First-principles data

HfMnSb2(10-10) in P-3m1, 13.7 Å film; r²SCAN (remark: doubtful: it includes the strain energy of another functional's geometry); E_surf: 0.89 J m-2
NiPt2(001) in I41/amd, 22.8 Å film; SevenNet-l3i5 (machine-learned potential); E_surf: 2.17 J m-2
Zr5CN4(010) in Immm, 6.9 Å film; r²SCAN; E_surf: 1.58 J m-2
AuV(100) in P21/m, 5.5 Å film; r²SCAN; E_surf: 1.39 J m-2
AgScTe2(10-10) in P-3m1, 10.8 Å film; HISS+SOC (remark: doubtful: it includes the strain energy of another functional's geometry); E_surf: 0.47 J m-2
Ag2TiHf(110) in P4mm, 7.1 Å film; r2SCAN+SOC (remark: doubtful: it includes the strain energy of another functional's geometry); E_surf: 1.76 J m-2
PbSrSe2(110) in P4/mmm, 15.4 Å film; r²SCAN (remark: doubtful); E_surf: 0.24 J m-2
Cr4SnS8 in F-43m, (001) surface, 10.0 Å film; r²SCAN; E_surf: 0.34 J m-2
Cu3YLa2O6(110) in C2/m, 10.8 Å film; r²SCAN (remark: doubtful: it includes the strain energy of another functional's geometry); E_surf: 0.80 J m-2
In4SbSe3 in I4/mmm, (100) surface, 5.9 Å film; HSE06 (remark: doubtful: it includes the strain energy of another functional's geometry); E_surf: 0.16 J m-2
Ag4Ti(100) in I4/m, 6.4 Å film; r²SCAN; E_surf: 1.63 J m-2
Cr4N(110) in Fdd2, 9.4 Å film; HSE06 (remark: doubtful: it includes the strain energy of another functional's geometry); E_surf: 2.45 J m-2
Ga4RhSc5(110) in P4/mmm, 7.0 Å film; HSE06 (remark: doubtful: it includes the strain energy of another functional's geometry); E_surf: 1.35 J m-2
Ga2In2STe3(11-20) in R3m, 4.1 Å film; HSE06; E_surf: 0.00 J m-2
Pb2O3(11-20) in R-3, 8.6 Å film; LDA (remark: doubtful: it includes the strain energy of another functional's geometry); E_surf: 0.83 J m-2
Al5Ni2Pt2Ru(110) in P4mm, 8.5 Å film; PBEsol; E_surf: 1.66 J m-2
Sn2Rh2Ce(100) in P4/nmm, 6.6 Å film; PET-OMat-S (machine-learned potential); E_surf: 0.89 J m-2
W4Nb(100) in C2/m, 6.5 Å film; PBEsol; E_surf: 3.92 J m-2
CrTa5(100) in Cmmm, 9.2 Å film; r²SCAN; E_surf: 2.53 J m-2
Ti2AlN in P63/mmc, (10-10) surface, 12.8 Å film; HSE06 (remark: doubtful: it includes the strain energy of another functional's geometry); E_surf: 2.87 J m-2
Cs3Te2Se2 in P-1, (110) surface, 8.8 Å film; HSE06 (remark: doubtful: it includes the strain energy of another functional's geometry); E_surf: 0.04 J m-2
Mo3ZrC2N2(010) in C2/m, 7.4 Å film; r²SCAN; E_surf: 2.66 J m-2
Ge2SbTe4(110) in C2/m, 7.8 Å film; HSEsol (remark: doubtful: it includes the strain energy of another functional's geometry); E_surf: 0.26 J m-2
AlGa3N2As2(010) in Cm, 7.1 Å film; LDA (remark: doubtful: it includes the strain energy of another functional's geometry); E_surf: 0.24 J m-2
Al3NiSc3Si2(10-10) in P-62m, 22.7 Å film; HSE06 (remark: doubtful: it includes the strain energy of another functional's geometry); E_surf: 1.40 J m-2
NiCo2VSi5(11-20) in P3m1, 3.8 Å film; r2SCAN+rVV10; E_surf: 2.25 J m-2
TiTa2NbC4 in P4/mmm, (110) surface, 4.4 Å film; PET-OMat-S (machine-learned potential); E_surf: 1.51 J m-2
Ti4W in P21/m, (001) surface, 6.9 Å film; r2SCAN+SOC (remark: doubtful: it includes the strain energy of another functional's geometry); E_surf: 2.04 J m-2
Co2Zr3Mg(110) in P4/mmm, 4.3 Å film; EAM (force field); E_surf: 1.75 J m-2
Au6La(100) in C2/c, 7.7 Å film; r²SCAN; E_surf: 0.95 J m-2
Sr2PbO4-type Mn2GeO4(010), 4.6 Å film; PBEsol (remark: not the ground state); E_surf: 0.96 J m-2
WV2(10-10) in P63/mmc, 8.5 Å film; r2SCAN+SOC; E_surf: 3.12 J m-2